Simulation summary

Task: estimate the r²SCAN result for FeMo4Ta5 (105) (P4/mmm).
Answer: work function φ 4.6 eV

Q: What does B3LYP give for LaY3In4As8O32 (I-42m)?
A: The formation energy is -2.0 eV/atom.